First-principles data

| formula | system | functional | remark | result |
|---|---|---|---|---|
| Si(100)-2×1 fully terminated by H–Si–Si–H dimers | reaction Si-H* + SiMe3(NHSiMe3) → Si-SiMe3* + SiMe3(NH2) (ligand exchange on a hydrogen-ended surface), in-plane supercell area of 1.18 nm² | r2SCAN+rVV10 | - | out-of-plane dipole moment change per cell from the starting surface to the transition state (outward positive) 0.83 e Å; net charge on the reacting H atom from Hirshfeld population analysis of the transition state 0.10 e; net charge on the reacting N atom from Hirshfeld population analysis of the transition state -0.18 e; outward dipole of the supercell after the reaction and removal of any gaseous by-product, minus that of the pre-reaction surface 0.20 e Å |
| α-quartz SiO2(10-10) with 7.6 vicinal silanols per nm² | etch step (*O)3Si(OH) + HF(g) + NH3(g) → (*O)2SiF(OH) + *OH + NH3(g) (HF breaking the Si-O back bond, with NH3 as the proton's relay), simulation cell of 1.31 nm² | r2SCAN+rVV10 | - | Δμ⊥ per cell (outward positive, post-step minus pre-step surface, any gas product gone) 0.09 e Å |
| Si0.5Ge0.5(100), with OH on each dimer's Si and H on its Ge, on alternate sides of the row | etch step (*Ge)(*GeH)(*Si)Si(OH) + HF(g) + HF(g) → (*GeH)(*Si)SiF(OH) + *GeH + HF(g) (HF breaking the Si-Ge back bond, with a second HF as the proton's relay), at the Si that starts bonded to O at 1.66, Si at 2.36, Ge at 2.39 and Ge at 2.47 Å, whose 2.39 Å bond breaks, 1.22 nm² cell | r2SCAN+rVV10 | one random arrangement of the alloy | change in surface-normal dipole per cell at the TS vs. the pre-reaction surface (outward positive) -0.58 e Å; q_Hirshfeld(reacting Ge, TS) 0.05 e; q_Hirshfeld(reacting Si, TS) 0.23 e; Δμ⊥ per cell (outward positive, post-step minus pre-step surface, any gas product gone) -0.11 e Å |